Relaxed structures from a DFT study of a Ga vacancy near the interface of HfO2 on GaAs(110)

They can include metastable forms and reference structures, such as a clean host or a free molecule. Learned potentials proposed many of the starting structures, and made any amorphous part.

A periodic cell (As48Ga47H4Hf39O78, charge +1), relaxed in r2SCAN:
216
Lattice="11.3358 0 0 0 12.0234 0 -0.0142 0.5917 27.5038" pbc="T T T"
As 6.989 0.086 0.038
Ga 8.111 2.273 0.061
As 1.335 0.117 0.276
As 6.811 4.349 0.327
As 1.327 4.027 0.45
Ga 2.878 2.091 0.537
Ga 8.67 10.356 0.474
Ga 8.479 6.115 0.64
Ga 2.639 10.093 0.598
As 1.274 8.046 0.72
As 7.337 8.289 0.656
Ga 2.634 6.01 0.801
Ga 11.088 0.267 2.035
As 9.736 2.261 2.182
Ga 5.782 0.198 2.265
As 4.332 10.141 2.41
Ga 5.568 4.052 2.493
Ga 11.326 4.111 2.472
As 4.331 6.153 2.505
Ga 5.75 8.156 2.541
As 4.107 1.995 2.646
As 9.948 6.149 2.573
As 9.972 10.244 2.581
Ga 11.294 8.196 2.711
Ga 8.509 2.172 4.344
As 7.087 0.176 4.364
As 1.436 4.126 4.44
As 7.068 4.147 4.437
As 2.786 10.31 4.394
Ga 2.915 6.097 4.498
Ga 8.485 6.148 4.523
As 7.167 8.214 4.511
As 1.535 8.148 4.573
Ga 8.548 10.268 4.571
Ga 2.482 1.863 4.743
Ga 0.399 0.502 6.201
As 9.971 2.242 6.32
Ga 5.675 0.202 6.362
Ga 0.014 4.268 6.415
As 4.268 10.167 6.385
As 10.153 10.427 6.417
As 4.227 2.153 6.491
Ga 5.675 4.14 6.456
As 4.302 6.168 6.504
As 9.955 6.271 6.469
Ga 5.719 8.163 6.465
Ga 0.028 8.303 6.544
As 7.126 0.179 8.342
Ga 8.547 2.193 8.339
As 1.479 4.204 8.385
As 7.118 4.193 8.437
As 7.156 8.282 8.443
Ga 2.822 10.245 8.434
Ga 8.652 10.274 8.43
As 1.443 0.235 8.451
Ga 2.899 2.188 8.537
Ga 2.879 6.206 8.514
Ga 8.518 6.227 8.458
As 1.464 8.206 8.513
As 9.992 2.228 10.323
Ga 5.708 12.219 10.344
Ga 0.081 4.228 10.364
Ga 5.671 4.211 10.446
As 9.942 6.199 10.449
Ga 5.693 8.283 10.434
As 4.227 10.251 10.434
As 4.288 2.191 10.522
As 4.306 6.247 10.511
Ga 0.065 8.169 10.533
As 10.02 10.194 10.49
Ga 0.04 12.239 10.514
Ga 8.517 2.301 12.25
As 7.296 12.21 12.213
As 1.546 4.201 12.324
As 7.057 4.219 12.443
Ga 8.405 6.242 12.364
As 7.047 8.26 12.448
Ga 2.752 10.236 12.473
Ga 8.59 10.151 12.49
Ga 2.926 2.16 12.599
Ga 2.999 6.174 12.645
As 1.474 8.139 12.562
As 1.384 12.258 12.615
Ga 5.68 12.131 13.933
Ga 0.007 4.518 14.142
As 10.043 2.355 14.196
As 9.686 6.258 14.413
Ga 11.193 8.211 14.415
As 4.166 10.252 14.392
Ga 5.704 4.183 14.523
Ga 5.664 8.274 14.503
As 4.351 2.089 14.582
Ga 11.139 12.24 14.617
As 4.317 6.209 14.749
As 9.807 10.208 14.672
H 8.991 2.416 15.284
O 1.178 5.074 15.421
O 6.491 11.699 15.592
H 6.619 8.505 15.716
O 7.028 4.143 15.956
O 0.412 8.034 16.317
O 0.084 0.733 16.511
Hf 4.372 11.946 16.616
Hf 8.333 5.63 16.735
Hf 1.565 6.269 16.83
O 8.666 7.903 17.215
O 9.069 3.834 17.309
Hf 10.246 9.074 17.33
O 6.532 6.318 17.433
Hf 7.238 11.628 17.378
O 3.084 1.203 17.475
O 5.856 1.209 17.471
O 2.731 10.764 17.474
Hf 10.391 2.342 17.64
Hf 6.926 2.881 17.616
O 3.239 7.504 17.632
O 8.532 1.324 17.683
O 2.89 4.932 17.711
O 5.375 10.524 17.774
O 8.979 10.665 17.81
O 5.095 3.797 17.859
O 0.228 5.541 18.042
Hf 4.639 5.957 18.011
Hf 1.297 12.205 18.058
O 1.083 2.477 18.207
Hf 3.208 3.036 18.383
Hf 3.704 9.313 18.474
O 8.716 5.963 18.749
O 0.061 10.434 18.683
Hf 7.426 7.584 18.931
O 10.809 0.949 19.133
O 10.636 7.946 19.055
O 5.28 7.776 19.239
O 7.255 11.802 19.489
Hf 10.547 5.934 19.642
Hf 9.331 11.698 19.597
O 7.157 3.231 19.658
O 10.421 3.476 19.681
O 2.151 9.078 19.866
O 7.702 9.285 19.899
O 1.927 0.677 19.992
O 4.337 2.146 20.047
O 4.906 5.24 19.987
O 2.249 3.757 20.056
O 4.197 10.384 20.219
Hf 0.719 2.414 20.44
Hf 0.161 9.163 20.374
Hf 6.276 10.491 20.64
O 7.247 6.825 20.829
Hf 8.777 3.396 20.927
O 8.931 1.257 20.975
Hf 5.524 3.461 20.961
O 0.664 6.382 21.053
O 10.127 10.607 21.091
Hf 3.489 0.585 21.242
O 9.403 5.287 21.233
Hf 5.255 6.812 21.257
O 3.282 7.07 21.463
Hf 2.266 5.164 21.564
O 5.425 12.108 21.619
O 10.039 8.035 21.685
Hf 3.117 9.167 21.74
O 5.282 8.837 21.884
O 0.158 1.279 22.094
O 0.897 3.691 22.129
O 7.21 4.335 22.118
O 4.098 4.266 22.248
O 1.133 8.918 22.243
O 7.529 10.853 22.346
O 2.886 1.856 22.598
Hf 8.172 6.256 22.578
O 3.06 11.057 22.581
O 5.928 2.313 22.715
Hf 9.184 9.57 22.732
Hf 9.659 0.896 22.863
O 9.314 2.99 22.863
Hf 0.193 7.24 23.061
O 5.857 6.503 23.183
O 7.735 8.26 23.339
O 1.772 5.888 23.393
Hf 6.256 12.263 23.411
O 9.985 6.044 23.622
Hf 0.948 2.403 23.754
O 10.031 11.133 23.797
Hf 5.802 8.643 23.917
Hf 4.214 3.031 23.96
Hf 7.571 3.176 23.99
O 3.526 8.825 23.954
O 7.904 1.132 24.057
O 10.233 8.592 24.19
O 5.539 10.595 24.322
O 4.585 0.946 24.503
O 7.797 5.314 24.483
O 10.71 1.438 24.624
Hf 3.419 11.368 24.569
O 1.712 12.412 24.679
O 3.992 5.036 24.78
O 2.427 3.189 24.87
O 0.177 4.206 24.907
O 5.906 3.523 25.026
Hf 5.802 5.677 25.191
O 0.862 7.261 25.185
Hf 2.023 5.233 25.292
O 0.94 9.849 25.349
Hf 9.801 5.066 25.37
Hf 11.285 11.646 25.377
O 5.684 7.615 25.572
Hf 2.54 8.523 25.661
O 8.786 3.358 25.795
Hf 10.708 8.549 26.085
O 3.401 10.296 26.34
O 3.103 6.758 26.429
O 9.714 6.746 26.579
O 9.993 10.424 26.612
H 3.939 2.671 26.91
H 6.407 8.87 26.975

A periodic cell (As48Ga47H4Hf39O78, net moment 1 μB), relaxed in r2SCAN:
216
Lattice="11.3358 0 0 0 12.0234 0 -0.0142 0.5917 27.5038" pbc="T T T"
As 7.162 0.045 0.059
Ga 8.243 2.248 0.127
As 1.248 0.098 0.321
As 6.968 4.383 0.307
Ga 2.814 2.048 0.42
As 1.32 4.046 0.439
Ga 2.616 10.119 0.608
Ga 8.84 10.318 0.629
Ga 8.585 6.177 0.698
As 7.381 8.325 0.695
Ga 2.623 6.049 0.794
As 1.246 8.077 0.903
Ga 5.896 0.248 2.196
As 9.834 2.114 2.199
Ga 0.006 0.13 2.419
As 4.309 2.145 2.38
Ga 5.667 4.193 2.391
As 4.345 10.303 2.377
Ga 11.278 4.041 2.462
As 4.312 6.221 2.486
Ga 5.701 8.235 2.511
As 10.059 6.154 2.623
As 10.181 10.033 2.676
Ga 0.395 7.931 3.421
As 7.109 0.172 4.325
Ga 8.518 2.163 4.285
Ga 2.618 6.33 4.307
As 2.784 10.105 4.338
As 1.508 0.234 4.419
Ga 2.978 2.202 4.426
As 1.45 4.128 4.383
As 7.056 4.14 4.398
Ga 8.54 10.225 4.45
Ga 8.474 6.114 4.463
As 7.131 8.193 4.475
Ga 11.287 8.172 6.154
Ga 5.705 0.237 6.317
As 9.934 2.169 6.307
As 4.138 6.253 6.334
Ga 0.021 0.164 6.439
Ga 0.018 4.168 6.369
Ga 5.618 4.249 6.382
As 9.899 6.151 6.437
Ga 5.632 8.197 6.394
As 4.244 10.269 6.351
As 4.274 2.211 6.47
As 9.922 10.205 6.458
Ga 8.481 2.201 8.304
As 1.368 8.188 8.265
As 7.087 12.191 8.334
As 1.441 4.207 8.357
As 7.042 4.211 8.393
Ga 2.835 6.232 8.412
Ga 8.473 6.207 8.429
As 7.044 8.224 8.415
Ga 2.765 10.202 8.373
As 1.392 0.2 8.473
Ga 2.825 2.187 8.459
Ga 8.52 10.193 8.472
As 9.933 2.226 10.297
Ga 0.036 4.215 10.337
Ga 5.641 12.196 10.312
Ga 5.604 4.199 10.406
As 9.903 6.194 10.412
Ga 0.032 8.163 10.388
Ga 5.622 8.245 10.416
As 4.161 10.218 10.397
As 4.22 2.169 10.468
As 4.224 6.228 10.454
As 9.967 10.173 10.477
Ga 11.32 12.23 10.517
Ga 8.461 2.289 12.225
As 7.247 12.187 12.184
As 1.492 4.187 12.309
Ga 8.368 6.234 12.337
As 7.001 4.215 12.414
As 6.994 8.243 12.426
Ga 2.708 10.221 12.448
As 1.417 8.13 12.478
Ga 8.552 10.128 12.483
Ga 2.885 2.148 12.571
Ga 2.942 6.167 12.591
As 1.336 12.249 12.614
Ga 5.654 12.114 13.926
Ga 11.297 4.496 14.137
As 9.984 2.339 14.179
As 9.648 6.248 14.393
Ga 11.162 8.198 14.384
As 4.123 10.245 14.378
Ga 5.668 4.183 14.517
Ga 5.61 8.256 14.482
As 4.322 2.078 14.559
Ga 11.104 12.235 14.621
As 4.245 6.202 14.712
As 9.778 10.194 14.67
H 8.931 2.406 15.264
O 1.116 5.031 15.441
O 6.466 11.686 15.592
H 6.572 8.467 15.694
O 7.004 4.147 15.954
O 0.396 8.017 16.296
O 0.078 0.733 16.512
Hf 4.365 11.934 16.614
Hf 8.321 5.63 16.734
Hf 1.571 6.254 16.809
O 8.661 7.899 17.218
O 9.069 3.834 17.294
Hf 10.244 9.066 17.335
O 6.523 6.316 17.442
Hf 7.236 11.628 17.379
O 3.084 1.198 17.476
O 5.854 1.21 17.464
O 2.73 10.758 17.487
Hf 10.387 2.339 17.648
Hf 6.923 2.881 17.62
O 3.244 7.497 17.645
O 8.526 1.326 17.677
O 2.899 4.922 17.697
O 5.37 10.52 17.769
O 8.983 10.668 17.808
O 5.097 3.795 17.873
Hf 4.64 5.953 18.042
O 0.26 5.56 18.067
Hf 1.294 12.201 18.064
O 1.082 2.471 18.212
Hf 3.21 3.03 18.39
Hf 3.709 9.307 18.49
O 8.72 5.955 18.749
O 0.064 10.424 18.69
Hf 7.428 7.578 18.946
O 10.807 0.938 19.134
O 10.619 7.949 19.071
O 5.287 7.774 19.256
O 7.254 11.795 19.488
Hf 9.331 11.685 19.613
O 7.163 3.227 19.664
O 10.42 3.469 19.677
Hf 10.555 5.94 19.652
O 2.159 9.081 19.884
O 7.711 9.288 19.889
O 1.937 0.68 19.993
O 4.923 5.244 20
O 4.346 2.149 20.052
O 2.254 3.764 20.058
O 4.217 10.368 20.231
Hf 0.724 2.417 20.444
Hf 0.168 9.154 20.394
Hf 6.291 10.484 20.663
O 7.261 6.833 20.848
Hf 8.783 3.394 20.94
O 8.939 1.248 20.982
Hf 5.535 3.456 20.979
O 0.675 6.403 21.057
O 10.139 10.603 21.108
O 9.42 5.286 21.243
Hf 3.497 0.591 21.254
Hf 5.27 6.803 21.292
O 3.297 7.073 21.477
Hf 2.263 5.174 21.576
O 5.436 12.109 21.623
O 10.054 8.042 21.723
Hf 3.131 9.17 21.763
O 5.298 8.831 21.908
O 0.172 1.282 22.093
O 0.892 3.701 22.123
O 7.229 4.34 22.13
O 4.112 4.282 22.256
O 1.147 8.928 22.259
O 7.548 10.853 22.352
O 2.898 1.871 22.594
Hf 8.198 6.263 22.598
O 3.074 11.062 22.588
O 5.939 2.318 22.72
Hf 9.209 9.574 22.78
Hf 9.678 0.887 22.876
O 9.333 2.984 22.863
Hf 0.214 7.262 23.11
O 5.882 6.504 23.209
O 1.783 5.896 23.404
O 7.754 8.267 23.369
Hf 6.268 12.272 23.419
O 10.009 6.055 23.643
Hf 0.951 2.418 23.756
O 10.05 11.14 23.824
Hf 5.815 8.647 23.946
Hf 4.237 3.04 23.976
Hf 7.613 3.181 24.025
O 3.538 8.844 23.993
O 7.922 1.134 24.061
O 10.27 8.604 24.236
O 5.561 10.602 24.329
O 4.599 0.949 24.503
O 7.827 5.322 24.498
O 10.727 1.444 24.628
Hf 3.431 11.366 24.588
O 1.735 12.424 24.685
O 2.434 3.211 24.844
O 4.025 5.034 24.803
O 0.191 4.217 24.903
O 5.936 3.523 25.038
Hf 5.836 5.679 25.224
O 0.908 7.28 25.221
Hf 2.048 5.247 25.309
Hf 9.831 5.084 25.406
O 0.986 9.864 25.413
Hf 11.319 11.67 25.428
O 5.702 7.617 25.596
Hf 2.584 8.538 25.737
O 8.831 3.362 25.796
Hf 10.759 8.573 26.148
O 3.143 6.75 26.432
O 3.445 10.322 26.365
O 9.765 6.779 26.599
O 10.041 10.432 26.638
H 3.874 2.592 26.786
H 6.536 8.926 26.952

A periodic cell (As48Ga47H4Hf39O78, net moment 3 μB), relaxed in r2SCAN:
216
Lattice="11.3358 0 0 0 12.0234 0 -0.0142 0.5917 27.5038" pbc="T T T"
Ga 8.215 2.274 0.116
As 1.247 0.105 0.309
As 6.912 4.387 0.296
Ga 2.822 2.049 0.437
As 1.315 4.049 0.432
Ga 8.698 10.377 0.492
Ga 8.508 6.189 0.643
Ga 2.692 10.166 0.619
As 1.293 8.095 0.726
As 7.321 8.338 0.67
Ga 2.618 6.038 0.809
Ga 5.813 0.151 2.183
As 9.816 2.182 2.2
Ga 0.038 0.23 2.424
As 4.301 2.123 2.408
Ga 5.648 4.184 2.409
Ga 11.297 4.098 2.457
As 4.315 6.225 2.509
Ga 5.65 8.299 2.509
As 4.25 10.282 2.493
As 9.974 6.173 2.572
As 9.973 10.255 2.562
Ga 11.321 8.234 2.757
As 7.069 0.17 4.332
Ga 8.504 2.152 4.295
As 1.464 0.165 4.417
Ga 2.907 2.131 4.426
As 1.457 4.157 4.401
As 7.078 4.158 4.412
Ga 2.838 6.225 4.487
Ga 8.473 6.164 4.494
As 7.094 8.199 4.485
Ga 8.492 10.223 4.496
As 1.564 8.324 4.601
As 9.929 2.177 6.32
As 4.178 10.168 6.344
Ga 5.636 12.151 6.323
Ga 0.04 0.172 6.418
Ga 0.024 4.171 6.385
Ga 5.68 4.156 6.433
As 4.268 2.159 6.457
As 4.277 6.171 6.477
As 9.939 6.184 6.455
Ga 0.033 8.195 6.504
Ga 5.646 8.208 6.45
As 9.945 10.197 6.481
Ga 8.507 2.159 8.334
As 7.088 12.166 8.335
As 1.454 4.18 8.374
As 7.092 4.174 8.436
Ga 8.505 6.184 8.45
Ga 2.832 10.194 8.401
Ga 2.842 2.152 8.451
Ga 2.864 6.184 8.484
As 1.434 8.176 8.511
As 7.084 8.203 8.454
Ga 8.537 10.183 8.488
As 1.405 12.193 8.478
As 9.965 2.191 10.321
Ga 5.669 12.179 10.326
Ga 0.057 4.187 10.354
Ga 5.632 4.167 10.435
As 9.922 6.168 10.447
Ga 5.647 8.224 10.442
As 4.198 10.208 10.445
As 4.237 2.149 10.468
As 4.261 6.2 10.511
Ga 0.047 8.135 10.531
As 9.989 10.157 10.501
Ga 0.022 12.2 10.533
Ga 8.495 2.267 12.247
As 7.271 12.178 12.194
As 1.516 4.166 12.323
As 7.027 4.184 12.433
Ga 8.382 6.205 12.36
As 7.023 8.225 12.447
Ga 8.569 10.117 12.498
Ga 2.736 10.203 12.483
Ga 2.909 2.125 12.573
Ga 2.974 6.135 12.643
As 1.452 8.109 12.567
As 1.363 12.226 12.635
Ga 5.675 12.094 13.932
Ga 11.325 4.494 14.15
As 10.014 2.333 14.199
As 9.666 6.236 14.409
Ga 11.175 8.19 14.42
As 4.156 10.223 14.4
Ga 5.695 4.157 14.528
Ga 5.647 8.24 14.505
As 4.344 2.061 14.555
Ga 11.122 12.225 14.631
As 4.298 6.179 14.743
As 9.79 10.19 14.677
H 8.963 2.39 15.288
O 1.164 5.064 15.42
O 6.493 11.686 15.591
H 6.6 8.47 15.718
O 7.021 4.13 15.956
O 0.399 8.022 16.316
O 0.08 0.724 16.515
Hf 4.367 11.936 16.618
Hf 8.327 5.625 16.741
Hf 1.56 6.259 16.831
O 8.659 7.902 17.216
O 9.066 3.83 17.308
Hf 10.24 9.073 17.337
O 6.526 6.308 17.431
Hf 7.234 11.622 17.384
O 3.081 1.201 17.467
O 5.852 1.204 17.464
O 2.735 10.76 17.479
Hf 6.922 2.876 17.623
O 3.233 7.498 17.629
O 8.527 1.323 17.689
Hf 10.389 2.341 17.652
O 2.885 4.926 17.714
O 5.089 3.792 17.85
O 5.374 10.519 17.767
O 8.982 10.67 17.814
O 0.222 5.538 18.042
Hf 4.635 5.951 18.019
Hf 1.295 12.197 18.063
O 1.08 2.475 18.205
Hf 3.208 3.029 18.389
Hf 3.706 9.303 18.482
O 8.712 5.961 18.749
O 0.074 10.425 18.675
Hf 7.417 7.582 18.936
O 10.809 0.942 19.136
O 10.629 7.947 19.057
O 5.276 7.771 19.233
O 7.245 11.804 19.49
Hf 10.546 5.94 19.647
Hf 9.32 11.705 19.612
O 7.157 3.232 19.66
O 10.417 3.471 19.678
O 2.157 9.078 19.867
O 7.696 9.291 19.881
O 1.934 0.683 19.988
O 4.345 2.151 20.042
O 4.921 5.24 19.982
O 2.253 3.757 20.057
O 4.208 10.375 20.22
Hf 0.719 2.418 20.444
Hf 0.166 9.16 20.378
Hf 6.281 10.489 20.658
O 7.249 6.834 20.833
Hf 8.777 3.403 20.937
O 8.93 1.26 20.978
Hf 5.53 3.459 20.974
O 0.672 6.398 21.039
O 10.134 10.609 21.09
Hf 3.491 0.597 21.249
O 9.41 5.294 21.234
Hf 5.259 6.798 21.276
O 3.288 7.074 21.453
Hf 2.261 5.173 21.564
O 5.425 12.114 21.621
O 10.046 8.046 21.691
Hf 3.127 9.172 21.75
O 5.294 8.831 21.883
O 0.162 1.288 22.091
O 0.883 3.707 22.116
O 7.219 4.347 22.122
O 4.11 4.294 22.246
O 1.142 8.927 22.238
O 7.539 10.864 22.344
O 2.893 1.881 22.584
Hf 8.182 6.272 22.588
O 3.057 11.067 22.577
O 5.93 2.325 22.713
Hf 9.2 9.582 22.751
Hf 9.666 0.898 22.874
O 9.323 2.997 22.858
Hf 0.204 7.257 23.077
O 5.873 6.51 23.192
O 7.743 8.275 23.346
O 1.778 5.896 23.386
Hf 6.257 12.281 23.416
O 9.995 6.059 23.625
Hf 0.938 2.43 23.755
O 10.033 11.148 23.808
Hf 5.8 8.655 23.925
O 3.535 8.821 23.948
Hf 4.224 3.053 23.969
Hf 7.603 3.192 24.019
O 7.911 1.145 24.055
O 10.26 8.606 24.191
O 5.538 10.61 24.307
O 4.588 0.966 24.496
O 7.814 5.336 24.489
O 10.708 1.456 24.621
Hf 3.409 11.394 24.573
O 1.719 12.46 24.67
O 2.423 3.228 24.835
O 4.01 5.052 24.795
O 0.18 4.231 24.899
O 5.923 3.538 25.023
Hf 5.822 5.69 25.213
O 0.889 7.284 25.176
Hf 2.035 5.265 25.299
O 0.968 9.887 25.331
Hf 9.818 5.1 25.392
Hf 11.309 11.682 25.412
O 5.689 7.629 25.575
Hf 2.56 8.552 25.687
O 8.817 3.381 25.787
Hf 10.74 8.586 26.1
O 3.426 10.326 26.321
O 3.117 6.776 26.431
O 9.738 6.802 26.575
O 10.013 10.437 26.607
H 3.867 2.632 26.787
H 6.425 8.907 26.965
As 7.045 0.708 27.492

A periodic cell (As48Ga47H4Hf39O78, charge -1, net moment 2 μB), relaxed in r2SCAN:
216
Lattice="11.3358 0 0 0 12.0234 0 -0.0142 0.5917 27.5038" pbc="T T T"
Ga 8.229 2.278 0.126
As 1.262 0.099 0.303
As 6.926 4.397 0.301
Ga 2.82 2.059 0.437
As 1.308 4.061 0.426
Ga 8.711 10.382 0.498
Ga 2.751 10.18 0.639
Ga 8.518 6.208 0.652
As 1.308 8.116 0.727
As 7.33 8.35 0.668
Ga 2.618 6.049 0.816
Ga 5.805 0.107 2.125
As 9.822 2.185 2.202
Ga 0.033 0.222 2.409
As 4.314 2.119 2.394
Ga 5.63 4.2 2.407
Ga 11.297 4.107 2.463
As 4.307 6.248 2.518
Ga 5.621 8.35 2.489
As 9.988 6.188 2.575
As 9.982 10.243 2.565
As 4.215 10.322 2.561
Ga 0.028 8.238 2.799
As 7.06 0.16 4.299
Ga 8.491 2.142 4.29
As 1.436 0.202 4.417
Ga 2.913 2.141 4.41
As 1.465 4.169 4.397
As 7.072 4.153 4.404
Ga 8.466 6.163 4.487
Ga 2.791 6.277 4.49
As 7.084 8.198 4.466
Ga 8.49 10.22 4.497
As 1.62 8.427 4.62
As 9.92 2.161 6.315
Ga 5.64 12.15 6.3
Ga 0.02 0.146 6.42
As 4.264 2.15 6.449
Ga 0.016 4.158 6.372
Ga 5.67 4.153 6.424
Ga 0.048 8.146 6.44
Ga 5.65 8.187 6.443
As 4.196 10.157 6.39
As 4.264 6.163 6.468
As 9.921 6.162 6.456
As 9.944 10.161 6.478
Ga 8.496 2.149 8.325
As 7.08 12.15 8.328
Ga 2.832 2.142 8.443
As 1.448 4.17 8.368
As 7.077 4.158 8.435
Ga 8.497 6.165 8.443
Ga 2.81 10.172 8.414
Ga 2.859 6.179 8.48
As 1.415 8.154 8.496
As 7.079 8.186 8.456
Ga 8.534 10.168 8.474
As 1.396 12.179 8.475
As 9.957 2.18 10.317
Ga 0.051 4.178 10.349
Ga 5.66 12.169 10.316
Ga 5.622 4.155 10.43
As 9.917 6.155 10.446
Ga 5.639 8.214 10.439
As 4.225 2.136 10.467
As 4.253 6.187 10.514
Ga 0.045 8.124 10.517
As 9.983 10.142 10.498
As 4.188 10.195 10.451
Ga 0.012 12.189 10.525
Ga 8.487 2.259 12.24
As 7.262 12.168 12.191
As 1.507 4.156 12.326
As 7.02 4.176 12.435
Ga 8.377 6.197 12.353
As 7.015 8.216 12.448
Ga 8.563 10.109 12.487
Ga 2.731 10.197 12.487
Ga 2.901 2.117 12.57
Ga 2.964 6.129 12.64
As 1.446 8.101 12.565
As 1.354 12.218 12.632
Ga 5.671 12.095 13.93
As 10.003 2.322 14.201
Ga 11.314 4.483 14.15
As 9.662 6.231 14.408
Ga 11.173 8.186 14.416
As 4.151 10.221 14.407
Ga 5.689 4.153 14.526
Ga 5.64 8.234 14.503
As 4.334 2.054 14.562
Ga 11.121 12.217 14.627
As 9.785 10.183 14.68
As 4.286 6.173 14.751
H 8.946 2.376 15.283
O 1.145 5.036 15.437
O 6.497 11.687 15.59
H 6.593 8.462 15.719
O 7.024 4.127 15.956
O 0.402 8.013 16.317
O 0.086 0.722 16.516
Hf 4.371 11.936 16.614
Hf 8.33 5.621 16.737
Hf 1.569 6.252 16.822
O 8.663 7.904 17.216
O 9.075 3.828 17.303
Hf 10.245 9.073 17.332
O 6.532 6.307 17.431
Hf 7.238 11.619 17.382
O 3.089 1.197 17.475
O 5.86 1.203 17.463
O 2.74 10.759 17.481
Hf 10.397 2.337 17.648
Hf 6.929 2.874 17.623
O 3.238 7.497 17.633
O 8.534 1.321 17.692
O 2.894 4.924 17.714
O 5.38 10.518 17.765
O 8.988 10.671 17.817
O 5.097 3.79 17.851
Hf 4.642 5.953 18.017
O 0.243 5.545 18.055
Hf 1.301 12.195 18.064
O 1.086 2.475 18.205
Hf 3.217 3.028 18.39
Hf 3.714 9.303 18.483
O 8.721 5.959 18.745
O 0.083 10.424 18.672
Hf 7.423 7.58 18.934
O 10.815 0.941 19.136
O 10.629 7.951 19.059
O 5.284 7.77 19.231
O 7.249 11.804 19.49
Hf 10.553 5.946 19.648
Hf 9.323 11.708 19.613
O 7.165 3.233 19.66
O 10.424 3.472 19.677
O 2.164 9.081 19.867
O 7.701 9.291 19.878
O 1.94 0.684 19.989
O 4.355 2.151 20.041
O 4.934 5.241 19.979
O 2.263 3.757 20.058
O 4.219 10.373 20.22
Hf 0.727 2.421 20.443
Hf 0.173 9.161 20.378
Hf 6.29 10.488 20.662
O 7.258 6.836 20.833
Hf 8.786 3.407 20.938
O 8.937 1.262 20.978
Hf 5.539 3.46 20.976
O 0.68 6.404 21.04
O 10.142 10.611 21.088
O 9.418 5.298 21.235
Hf 3.498 0.601 21.25
Hf 5.268 6.795 21.28
O 3.297 7.075 21.448
Hf 2.267 5.177 21.565
O 5.432 12.114 21.622
O 10.055 8.05 21.695
Hf 3.136 9.172 21.752
O 5.303 8.829 21.882
O 0.172 1.292 22.089
O 0.887 3.711 22.112
O 7.23 4.35 22.124
O 4.121 4.303 22.245
O 1.15 8.929 22.236
O 7.55 10.868 22.342
O 2.902 1.889 22.578
Hf 8.19 6.278 22.591
O 3.062 11.069 22.572
O 5.936 2.327 22.709
Hf 9.21 9.585 22.758
Hf 9.676 0.898 22.874
O 9.336 3 22.855
Hf 0.214 7.264 23.086
O 5.884 6.512 23.193
O 7.751 8.28 23.348
O 1.788 5.899 23.386
Hf 6.265 12.286 23.417
O 10.004 6.064 23.626
Hf 0.943 2.438 23.755
O 10.042 11.152 23.808
Hf 5.802 8.655 23.927
O 3.543 8.819 23.946
O 7.922 1.151 24.047
Hf 4.235 3.058 23.97
Hf 7.622 3.198 24.026
O 10.274 8.611 24.195
O 5.545 10.612 24.298
O 4.596 0.97 24.493
O 7.824 5.344 24.492
O 10.716 1.459 24.619
Hf 3.414 11.398 24.571
O 1.729 12.472 24.663
O 2.432 3.236 24.826
O 4.024 5.053 24.799
O 0.19 4.235 24.892
O 5.936 3.538 25.021
Hf 5.836 5.689 25.228
O 0.902 7.289 25.175
Hf 2.047 5.272 25.305
O 0.985 9.896 25.322
Hf 9.833 5.109 25.398
Hf -0.011 11.687 25.42
O 5.693 7.629 25.576
Hf 2.572 8.56 25.701
O 8.832 3.392 25.782
Hf 10.754 8.593 26.111
O 3.449 10.333 26.31
O 3.127 6.777 26.43
O 9.751 6.813 26.574
O 10.032 10.443 26.604
H 3.856 2.647 26.776
H 6.46 8.924 26.945
As 7.077 0.717 27.467
